Calculated properties

[DFT (PBEsol)] Ca₄CuAg₃Co₂O₄S₄ (space group C222) (remark: doubtful: the cell and its end members may not have kept one structure): Ca₂Cu₂CoO₂S₂–Ca₂Ag₂CoO₂S₂ mixing energy (I4/mmm endmembers as reference) = 15.57 meV/atom